Relaxed structures from a DFT study of a vacancy of Ge next to a vacancy of Ge in Ge (Fd-3m)

They can include metastable forms and reference structures, such as a clean host or a free molecule. Learned potentials proposed many of the starting structures, and made any amorphous part.

A periodic cell (Ge214, net moment 2 μB), relaxed in HSE06:
214
Lattice="-16.9712 0.0001 0 -0.0001 16.9732 0 0 0 -16.9735" pbc="T T T"
Ge -16.495 11.916 -16.573
Ge -16.273 0.712 -16.271
Ge -10.618 0.695 -16.267
Ge -4.952 0.71 -16.263
Ge -7.784 3.54 -16.261
Ge -13.481 3.582 -16.265
Ge -2.133 3.552 -16.259
Ge -10.618 6.376 -16.267
Ge -4.937 6.375 -16.254
Ge -16.405 6.507 -16.255
Ge -13.467 9.204 -16.279
Ge -7.762 9.186 -16.261
Ge -4.805 11.889 -16.259
Ge -10.61 12.014 -16.274
Ge -13.466 14.828 -16.277
Ge -7.734 14.803 -16.265
Ge -2.13 14.857 -16.257
Ge -1.024 8.018 -14.959
Ge -3.305 10.301 -14.959
Ge -14.995 10.615 -14.986
Ge -12.048 2.135 -14.862
Ge -0.716 2.129 -14.857
Ge -14.93 5.033 -14.867
Ge -9.209 4.951 -14.851
Ge -12.041 7.793 -14.86
Ge -9.19 10.601 -14.86
Ge -12.042 13.422 -14.869
Ge -6.283 13.357 -14.866
Ge -0.716 13.37 -14.932
Ge -9.182 16.236 -14.861
Ge -14.864 16.256 -14.866
Ge -6.376 2.116 -14.848
Ge -3.558 4.944 -14.829
Ge -6.371 7.757 -14.834
Ge -3.539 16.273 -14.847
Ge -16.281 3.558 -13.451
Ge -13.46 6.381 -13.45
Ge -2.149 6.406 -13.462
Ge -16.353 9.199 -13.509
Ge -4.905 9.16 -13.463
Ge -2.112 11.943 -13.505
Ge -13.517 12.009 -13.517
Ge -7.758 12.005 -13.453
Ge -16.275 14.81 -13.484
Ge -13.448 0.704 -13.448
Ge -7.785 0.691 -13.44
Ge -2.124 0.712 -13.437
Ge -10.622 3.533 -13.441
Ge -4.964 3.524 -13.424
Ge -7.795 6.356 -13.427
Ge -10.616 9.196 -13.447
Ge -10.615 14.835 -13.449
Ge -4.938 14.83 -13.447
Ge -14.895 7.799 -12.069
Ge -12.066 10.61 -12.071
Ge -3.525 13.391 -12.065
Ge -0.713 16.241 -12.053
Ge -14.862 2.131 -12.039
Ge -9.201 2.115 -12.028
Ge -3.54 2.117 -12.013
Ge -6.376 4.944 -12.01
Ge -12.04 4.957 -12.033
Ge -0.719 4.978 -12.043
Ge -3.562 7.749 -11.99
Ge -9.205 7.78 -12.021
Ge -6.334 10.597 -12.047
Ge -0.699 10.617 -12.018
Ge -14.862 13.427 -12.044
Ge -9.185 13.425 -12.039
Ge -6.362 16.248 -12.029
Ge -12.024 16.264 -12.036
Ge -16.271 0.702 -10.632
Ge -10.611 0.703 -10.612
Ge -4.949 0.69 -10.605
Ge -13.446 3.54 -10.615
Ge -7.787 3.527 -10.603
Ge -2.13 3.553 -10.614
Ge -4.968 6.349 -10.575
Ge -16.278 6.384 -10.623
Ge -10.622 6.366 -10.61
Ge -13.465 9.202 -10.637
Ge -7.762 9.185 -10.622
Ge -2.125 9.192 -10.618
Ge -16.261 12.028 -10.601
Ge -10.618 12.014 -10.639
Ge -4.935 12.008 -10.618
Ge -13.438 14.846 -10.627
Ge -7.776 14.839 -10.611
Ge -2.116 14.821 -10.634
Ge -12.025 2.126 -9.2
Ge -6.363 2.113 -9.191
Ge -0.71 2.125 -9.203
Ge -3.537 4.947 -9.171
Ge -14.859 4.965 -9.206
Ge -9.201 4.951 -9.193
Ge -12.039 7.789 -9.207
Ge -6.372 7.78 -9.173
Ge -0.712 7.79 -9.192
Ge -14.848 10.612 -9.192
Ge -9.181 10.607 -9.206
Ge -3.527 10.604 -9.19
Ge -12.015 13.435 -9.21
Ge -6.352 13.427 -9.197
Ge -0.705 13.438 -9.19
Ge -3.528 16.243 -9.2
Ge -14.851 16.27 -9.211
Ge -9.189 16.263 -9.198
Ge -13.437 0.71 -7.788
Ge -7.774 0.701 -7.775
Ge -2.118 0.698 -7.777
Ge -10.611 3.538 -7.777
Ge -4.949 3.525 -7.765
Ge -16.27 3.553 -7.783
Ge -13.445 6.374 -7.781
Ge -7.788 6.363 -7.767
Ge -2.119 6.377 -7.767
Ge -16.266 9.202 -7.776
Ge -10.606 9.195 -7.787
Ge -4.942 9.197 -7.767
Ge -13.424 12.027 -7.785
Ge -7.751 12.013 -7.766
Ge -2.113 12.018 -7.773
Ge -10.599 14.847 -7.786
Ge -4.938 14.835 -7.77
Ge -16.259 14.862 -7.784
Ge -14.85 2.136 -6.376
Ge -9.189 2.124 -6.364
Ge -6.363 4.95 -6.356
Ge -12.024 4.961 -6.365
Ge -14.858 7.788 -6.356
Ge -9.191 7.786 -6.351
Ge -12.016 10.614 -6.362
Ge -9.177 13.434 -6.368
Ge -14.836 13.451 -6.378
Ge -12.012 16.272 -6.375
Ge -6.353 16.259 -6.361
Ge -3.53 2.119 -6.348
Ge -0.708 4.971 -6.345
Ge -3.528 7.793 -6.345
Ge -6.319 10.61 -6.32
Ge -0.696 10.616 -6.349
Ge -3.519 13.423 -6.343
Ge -0.699 16.261 -6.349
Ge -16.262 0.73 -4.954
Ge -13.436 3.545 -4.951
Ge -16.242 12.045 -4.957
Ge -10.591 12.023 -4.95
Ge -13.424 14.864 -4.957
Ge -10.599 0.708 -4.95
Ge -4.94 0.695 -4.936
Ge -7.776 3.536 -4.94
Ge -2.121 3.556 -4.93
Ge -16.266 6.396 -4.916
Ge -10.613 6.373 -4.939
Ge -4.944 6.371 -4.942
Ge -13.44 9.197 -4.945
Ge -7.758 9.197 -4.93
Ge -2.104 9.205 -4.921
Ge -4.869 12.007 -4.869
Ge -7.76 14.841 -4.945
Ge -2.109 14.832 -4.923
Ge -14.832 16.3 -3.552
Ge -12.012 2.135 -3.538
Ge -6.355 2.121 -3.527
Ge -0.709 2.135 -3.525
Ge -14.855 4.96 -3.53
Ge -9.186 4.962 -3.528
Ge -3.533 4.986 -3.506
Ge -12.034 7.789 -3.522
Ge -6.326 7.789 -3.509
Ge -0.695 7.838 -3.469
Ge -14.863 10.621 -3.526
Ge -9.182 10.608 -3.525
Ge -12.005 13.448 -3.545
Ge -6.339 13.425 -3.521
Ge -0.68 13.412 -3.495
Ge -9.178 16.265 -3.535
Ge -3.521 16.251 -3.517
Ge -3.395 10.62 -3.395
Ge -16.238 14.885 -2.152
Ge -13.428 0.728 -2.121
Ge -7.76 0.694 -2.112
Ge -2.116 0.71 -2.111
Ge -4.942 3.545 -2.113
Ge -16.272 3.556 -2.109
Ge -10.608 3.55 -2.115
Ge -13.473 6.392 -2.112
Ge -7.766 6.379 -2.112
Ge -2.134 6.432 -2.063
Ge -10.609 9.2 -2.115
Ge -4.878 9.185 -2.063
Ge -13.429 12.041 -2.144
Ge -7.759 12.015 -2.108
Ge -4.904 14.806 -2.103
Ge -10.595 14.853 -2.121
Ge -16.353 9.374 -2.024
Ge -1.805 11.916 -1.884
Ge -14.858 2.134 -0.704
Ge -9.194 2.115 -0.706
Ge -3.533 2.125 -0.7
Ge -12.042 4.971 -0.704
Ge -6.36 4.957 -0.704
Ge -0.724 4.98 -0.696
Ge -14.921 7.838 -0.716
Ge -9.191 7.787 -0.701
Ge -12.038 10.614 -0.715
Ge -6.333 10.596 -0.697
Ge -14.894 13.411 -0.741
Ge -9.184 13.428 -0.705
Ge -3.447 13.366 -0.703
Ge -6.335 16.238 -0.7
Ge -12.037 16.252 -0.716
Ge -0.703 16.257 -0.71
Ge -3.447 7.878 -0.528

A periodic cell (Ge214, net moment 2 μB), relaxed in HSE06:
214
Lattice="-16.9712 0.0001 0 -0.0001 16.9732 0 0 0 -16.9735" pbc="T T T"
Ge -16.397 11.89 -16.507
Ge -16.271 0.708 -16.273
Ge -10.613 0.701 -16.267
Ge -4.943 0.699 -16.267
Ge -7.779 3.535 -16.262
Ge -13.486 3.587 -16.266
Ge -2.131 3.553 -16.262
Ge -10.616 6.372 -16.267
Ge -4.941 6.374 -16.253
Ge -16.414 6.524 -16.261
Ge -13.461 9.204 -16.272
Ge -7.762 9.185 -16.262
Ge -4.791 11.873 -16.261
Ge -10.606 12.016 -16.273
Ge -13.452 14.836 -16.274
Ge -7.728 14.801 -16.266
Ge -2.111 14.827 -16.272
Ge -12.049 2.14 -14.864
Ge -6.368 2.11 -14.853
Ge -0.715 2.127 -14.861
Ge -9.205 4.947 -14.853
Ge -14.937 5.042 -14.873
Ge -12.036 7.788 -14.861
Ge -1.026 8.03 -14.949
Ge -3.285 10.29 -14.949
Ge -14.935 10.62 -14.931
Ge -9.188 10.601 -14.861
Ge -12.031 13.427 -14.865
Ge -6.273 13.351 -14.873
Ge -0.696 13.352 -14.931
Ge -9.175 16.239 -14.864
Ge -14.861 16.256 -14.865
Ge -3.527 16.252 -14.861
Ge -3.555 4.946 -14.832
Ge -6.369 7.76 -14.832
Ge -16.282 3.562 -13.456
Ge -13.461 6.382 -13.451
Ge -2.152 6.412 -13.461
Ge -16.343 9.208 -13.499
Ge -4.903 9.163 -13.461
Ge -2.108 11.944 -13.499
Ge -13.48 12.018 -13.482
Ge -7.753 12.006 -13.457
Ge -16.269 14.808 -13.482
Ge -4.934 14.827 -13.451
Ge -13.446 0.708 -13.448
Ge -7.781 0.693 -13.441
Ge -2.12 0.702 -13.448
Ge -10.622 3.534 -13.441
Ge -4.961 3.522 -13.429
Ge -7.793 6.354 -13.429
Ge -10.613 9.195 -13.448
Ge -10.607 14.841 -13.448
Ge -14.895 7.795 -12.064
Ge -12.046 10.608 -12.054
Ge -3.521 13.392 -12.064
Ge -0.708 16.242 -12.054
Ge -14.861 2.137 -12.042
Ge -9.199 2.115 -12.029
Ge -3.537 2.111 -12.023
Ge -6.375 4.94 -12.014
Ge -12.04 4.958 -12.033
Ge -0.718 4.981 -12.046
Ge -3.566 7.749 -11.985
Ge -9.204 7.778 -12.023
Ge -6.334 10.598 -12.046
Ge -0.696 10.62 -12.011
Ge -14.855 13.432 -12.036
Ge -9.178 13.426 -12.042
Ge -6.358 16.247 -12.033
Ge -12.021 16.267 -12.036
Ge -16.27 0.708 -10.633
Ge -10.61 0.705 -10.611
Ge -4.947 0.692 -10.61
Ge -13.446 3.542 -10.614
Ge -7.788 3.527 -10.604
Ge -2.13 3.55 -10.623
Ge -4.971 6.344 -10.575
Ge -16.277 6.381 -10.62
Ge -10.623 6.368 -10.61
Ge -13.463 9.202 -10.635
Ge -7.765 9.186 -10.623
Ge -2.125 9.191 -10.616
Ge -16.257 12.031 -10.598
Ge -10.607 12.017 -10.633
Ge -4.934 12.01 -10.62
Ge -7.773 14.841 -10.614
Ge -2.114 14.825 -10.635
Ge -13.434 14.853 -10.621
Ge -12.025 2.127 -9.2
Ge -6.363 2.112 -9.194
Ge -0.71 2.131 -9.203
Ge -3.539 4.939 -9.177
Ge -14.86 4.964 -9.201
Ge -9.203 4.952 -9.194
Ge -12.041 7.788 -9.204
Ge -6.376 7.777 -9.177
Ge -0.712 7.788 -9.192
Ge -14.846 10.612 -9.19
Ge -9.184 10.606 -9.203
Ge -3.528 10.603 -9.192
Ge -12.01 13.438 -9.21
Ge -6.352 13.427 -9.201
Ge -0.704 13.441 -9.19
Ge -3.527 16.246 -9.204
Ge -14.85 16.277 -9.21
Ge -9.187 16.262 -9.2
Ge -13.437 0.716 -7.784
Ge -7.775 0.702 -7.776
Ge -2.118 0.702 -7.781
Ge -10.613 3.54 -7.776
Ge -4.951 3.523 -7.766
Ge -16.271 3.557 -7.775
Ge -13.447 6.376 -7.777
Ge -7.792 6.365 -7.766
Ge -2.121 6.369 -7.775
Ge -16.268 9.202 -7.777
Ge -10.613 9.197 -7.781
Ge -4.946 9.195 -7.775
Ge -13.421 12.029 -7.787
Ge -7.758 12.016 -7.775
Ge -2.113 12.019 -7.777
Ge -4.939 14.84 -7.777
Ge -16.259 14.867 -7.787
Ge -10.599 14.85 -7.784
Ge -14.853 2.137 -6.369
Ge -9.19 2.124 -6.365
Ge -6.367 4.948 -6.358
Ge -12.028 4.962 -6.363
Ge -14.861 7.792 -6.353
Ge -3.533 7.783 -6.36
Ge -12.024 10.616 -6.352
Ge -0.699 10.617 -6.353
Ge -9.177 13.435 -6.369
Ge -3.523 13.426 -6.353
Ge -14.832 13.455 -6.385
Ge -12.013 16.274 -6.373
Ge -6.354 16.26 -6.363
Ge -0.7 16.263 -6.352
Ge -3.53 2.117 -6.349
Ge -0.709 4.979 -6.338
Ge -9.198 7.785 -6.349
Ge -6.336 10.606 -6.338
Ge -16.237 12.05 -4.969
Ge -13.423 14.864 -4.958
Ge -16.263 0.725 -4.95
Ge -10.602 0.713 -4.949
Ge -4.94 0.693 -4.935
Ge -7.779 3.536 -4.94
Ge -13.443 3.553 -4.945
Ge -2.12 3.553 -4.932
Ge -16.275 6.415 -4.905
Ge -10.621 6.376 -4.935
Ge -4.946 6.369 -4.947
Ge -13.456 9.205 -4.932
Ge -7.761 9.196 -4.932
Ge -2.118 9.198 -4.94
Ge -10.59 12.025 -4.95
Ge -4.901 12.012 -4.905
Ge -7.762 14.845 -4.945
Ge -2.11 14.832 -4.932
Ge -12.019 2.136 -3.536
Ge -6.355 2.121 -3.528
Ge -0.709 2.133 -3.524
Ge -14.862 4.973 -3.525
Ge -9.194 4.96 -3.528
Ge -3.534 4.982 -3.513
Ge -12.042 7.795 -3.518
Ge -6.333 7.781 -3.513
Ge -0.698 7.872 -3.457
Ge -14.887 10.627 -3.509
Ge -9.182 10.607 -3.524
Ge -3.444 10.618 -3.457
Ge -12.002 13.449 -3.546
Ge -6.342 13.425 -3.525
Ge -0.689 13.401 -3.509
Ge -3.521 16.245 -3.518
Ge -14.838 16.286 -3.546
Ge -9.179 16.268 -3.536
Ge -13.432 0.723 -2.121
Ge -7.758 0.694 -2.113
Ge -2.114 0.705 -2.113
Ge -4.94 3.544 -2.114
Ge -16.273 3.559 -2.108
Ge -10.621 3.556 -2.113
Ge -13.501 6.425 -2.102
Ge -7.771 6.375 -2.114
Ge -2.128 6.43 -2.079
Ge -10.61 9.201 -2.113
Ge -4.885 9.187 -2.078
Ge -13.426 12.043 -2.146
Ge -7.756 12.015 -2.108
Ge -4.891 14.786 -2.102
Ge -16.244 14.861 -2.146
Ge -10.592 14.856 -2.121
Ge -16.444 9.483 -1.975
Ge -1.833 11.843 -1.975
Ge -14.859 2.134 -0.706
Ge -9.194 2.12 -0.709
Ge -3.53 2.122 -0.702
Ge -12.058 4.988 -0.706
Ge -6.36 4.955 -0.707
Ge -0.725 4.984 -0.698
Ge -9.192 7.785 -0.702
Ge -14.964 7.896 -0.721
Ge -12.037 10.617 -0.712
Ge -6.331 10.591 -0.698
Ge -3.42 13.324 -0.721
Ge -14.875 13.412 -0.728
Ge -9.181 13.429 -0.706
Ge -6.327 16.229 -0.706
Ge -12.029 16.259 -0.715
Ge -0.699 16.25 -0.712
Ge -3.46 7.855 -0.557

A periodic cell (Ge214, charge -1, net moment 1 μB), relaxed in HSE06:
214
Lattice="-16.9712 0.0001 0 -0.0001 16.9732 0 0 0 -16.9735" pbc="T T T"
Ge -16.254 0.721 -16.271
Ge -10.596 0.696 -16.262
Ge -4.942 0.71 -16.262
Ge -13.436 3.556 -16.272
Ge -7.757 3.559 -16.261
Ge -2.117 3.551 -16.271
Ge -16.315 6.399 -16.279
Ge -10.59 6.384 -16.262
Ge -4.888 6.434 -16.252
Ge -13.456 9.191 -16.274
Ge -16.35 11.956 -16.301
Ge -10.597 12.009 -16.256
Ge -13.454 14.824 -16.268
Ge -7.738 14.82 -16.251
Ge -2.097 14.881 -16.291
Ge -7.717 9.191 -16.223
Ge -4.628 11.957 -15.927
Ge -0.943 7.907 -15.142
Ge -12.026 2.122 -14.856
Ge -6.365 2.122 -14.851
Ge -0.711 2.127 -14.86
Ge -14.876 4.976 -14.866
Ge -12.024 7.793 -14.859
Ge -14.89 10.607 -14.873
Ge -12.028 13.422 -14.854
Ge -0.764 13.399 -14.881
Ge -14.869 16.247 -14.863
Ge -3.536 16.259 -14.852
Ge -9.178 4.968 -14.849
Ge -3.541 4.955 -14.847
Ge -6.277 7.83 -14.786
Ge -9.164 10.611 -14.841
Ge -6.304 13.406 -14.815
Ge -9.177 16.244 -14.844
Ge -2.46 11.957 -13.759
Ge -16.406 9.178 -13.579
Ge -4.744 9.426 -13.643
Ge -13.462 6.389 -13.454
Ge -2.136 6.434 -13.499
Ge -13.456 12.006 -13.45
Ge -16.299 14.82 -13.457
Ge -13.45 0.699 -13.446
Ge -7.794 0.721 -13.434
Ge -2.126 0.71 -13.445
Ge -4.952 3.532 -13.436
Ge -16.276 3.552 -13.448
Ge -10.617 3.553 -13.442
Ge -7.748 6.381 -13.439
Ge -10.6 9.198 -13.442
Ge -7.757 12.018 -13.406
Ge -10.613 14.84 -13.436
Ge -4.981 14.896 -13.406
Ge -0.895 10.615 -12.219
Ge -0.725 4.992 -12.066
Ge -14.932 7.808 -12.094
Ge -3.601 7.83 -12.11
Ge -6.309 10.551 -12.078
Ge -3.572 13.406 -12.083
Ge -14.862 2.124 -12.035
Ge -9.211 2.133 -12.022
Ge -3.537 2.122 -12.022
Ge -6.366 4.947 -12.021
Ge -12.041 4.969 -12.033
Ge -9.182 7.782 -12.028
Ge -12.03 10.605 -12.033
Ge -14.879 13.42 -12.043
Ge -9.194 13.432 -12.018
Ge -12.034 16.257 -12.029
Ge -6.388 16.3 -12
Ge -0.719 16.253 -12.04
Ge -13.479 9.194 -10.652
Ge -2.164 9.191 -10.669
Ge -16.371 11.993 -10.723
Ge -16.275 0.701 -10.621
Ge -10.619 0.703 -10.61
Ge -4.954 0.721 -10.593
Ge -13.445 3.54 -10.619
Ge -7.785 3.537 -10.602
Ge -2.126 3.559 -10.63
Ge -16.281 6.38 -10.634
Ge -10.611 6.374 -10.617
Ge -4.948 6.381 -10.639
Ge -7.762 9.201 -10.625
Ge -10.614 12.017 -10.607
Ge -4.981 12.018 -10.63
Ge -13.455 14.836 -10.618
Ge -2.137 14.82 -10.649
Ge -7.788 14.854 -10.599
Ge -14.91 10.611 -9.256
Ge -12.028 2.125 -9.199
Ge -6.366 2.133 -9.176
Ge -0.715 2.126 -9.211
Ge -14.86 4.961 -9.212
Ge -9.195 4.962 -9.192
Ge -3.539 4.968 -9.209
Ge -12.04 7.79 -9.214
Ge -6.359 7.782 -9.205
Ge -0.725 7.804 -9.23
Ge -9.188 10.603 -9.199
Ge -3.546 10.611 -9.222
Ge -12.033 13.431 -9.196
Ge -6.369 13.432 -9.193
Ge -0.727 13.413 -9.227
Ge -3.544 16.244 -9.209
Ge -14.86 16.259 -9.203
Ge -9.2 16.267 -9.186
Ge -13.44 0.702 -7.786
Ge -7.777 0.703 -7.768
Ge -2.126 0.696 -7.79
Ge -16.27 3.539 -7.794
Ge -10.606 3.536 -7.781
Ge -4.945 3.553 -7.77
Ge -13.437 6.367 -7.791
Ge -7.77 6.374 -7.775
Ge -2.125 6.384 -7.796
Ge -16.278 9.197 -7.797
Ge -10.607 9.193 -7.779
Ge -4.945 9.198 -7.787
Ge -13.465 12.009 -7.804
Ge -7.78 12.017 -7.773
Ge -2.131 12.009 -7.79
Ge -16.276 14.83 -7.801
Ge -10.613 14.844 -7.774
Ge -4.952 14.84 -7.774
Ge -14.851 2.122 -6.376
Ge -9.188 2.125 -6.359
Ge -3.532 2.122 -6.36
Ge -12.017 4.955 -6.37
Ge -0.707 4.963 -6.382
Ge -14.851 7.785 -6.379
Ge -3.529 7.793 -6.362
Ge -12.027 10.607 -6.36
Ge -6.354 10.605 -6.357
Ge -0.715 10.603 -6.365
Ge -14.859 13.426 -6.369
Ge -9.191 13.431 -6.353
Ge -3.534 13.422 -6.359
Ge -0.712 16.243 -6.371
Ge -12.022 16.264 -6.364
Ge -6.359 16.257 -6.352
Ge -6.354 4.969 -6.346
Ge -9.173 7.79 -6.346
Ge -16.264 0.694 -4.966
Ge -13.429 3.532 -4.957
Ge -2.116 3.556 -4.95
Ge -16.259 6.366 -4.962
Ge -13.433 14.838 -4.954
Ge -10.6 0.702 -4.946
Ge -4.942 0.699 -4.936
Ge -7.768 3.54 -4.942
Ge -10.596 6.367 -4.949
Ge -4.934 6.389 -4.924
Ge -13.444 9.192 -4.942
Ge -7.735 9.194 -4.907
Ge -2.114 9.191 -4.93
Ge -16.271 12.012 -4.942
Ge -10.583 12.009 -4.922
Ge -4.937 12.006 -4.93
Ge -7.769 14.836 -4.931
Ge -2.12 14.824 -4.933
Ge -0.7 2.122 -3.557
Ge -12.011 2.122 -3.535
Ge -6.352 2.124 -3.524
Ge -14.839 4.951 -3.548
Ge -9.175 4.961 -3.526
Ge -3.522 4.976 -3.51
Ge -12.008 7.785 -3.536
Ge -6.293 7.808 -3.454
Ge -0.689 7.767 -3.528
Ge -14.871 10.598 -3.516
Ge -9.131 10.611 -3.476
Ge -3.515 10.607 -3.496
Ge -12.017 13.426 -3.527
Ge -6.344 13.42 -3.507
Ge -0.709 13.404 -3.498
Ge -3.525 16.247 -3.518
Ge -14.844 16.259 -3.542
Ge -9.184 16.259 -3.527
Ge -13.42 0.694 -2.122
Ge -7.766 0.701 -2.111
Ge -2.117 0.721 -2.132
Ge -16.245 3.52 -2.14
Ge -10.593 3.539 -2.116
Ge -4.939 3.551 -2.11
Ge -13.425 6.366 -2.127
Ge -7.753 6.38 -2.104
Ge -2.108 6.399 -2.071
Ge -16.309 9.206 -2.077
Ge -10.59 9.197 -2.108
Ge -13.445 12.012 -2.115
Ge -16.266 14.848 -2.12
Ge -10.586 14.83 -2.11
Ge -4.931 14.82 -2.087
Ge -4.809 9.178 -1.98
Ge -7.664 11.993 -2.014
Ge -2.087 11.956 -2.036
Ge -14.829 2.122 -0.714
Ge -9.176 2.126 -0.699
Ge -3.528 2.127 -0.704
Ge -0.682 4.931 -0.733
Ge -12.004 4.963 -0.707
Ge -6.321 4.992 -0.689
Ge -14.858 7.767 -0.726
Ge -9.157 7.804 -0.689
Ge -12.021 10.603 -0.7
Ge -14.888 13.404 -0.706
Ge -9.16 13.414 -0.687
Ge -3.507 13.399 -0.651
Ge -12.015 16.243 -0.703
Ge -6.347 16.253 -0.695
Ge -0.692 16.295 -0.722
Ge -3.245 7.907 -0.472
Ge -0.883 10.364 -0.531
Ge -6.168 10.616 -0.52
